First-principles data

| Formula | Functional | Change in volume relative to the undoped structure [Å³] | Residual energy after dopant removal [eV] | Absolute residual volume change after dopant removal [Å³] |
|---|---|---|---|---|
| Ga for Ge in the film (site 9, with 5 Ti, 1 Ge and 2 Si as neighbours) at a contact of amorphous Ti0.50(Si,Ge)0.50 on Si0.5Ge0.5, sample 4 | r2SCAN | 0.993 | 0.00013 | 0.19 |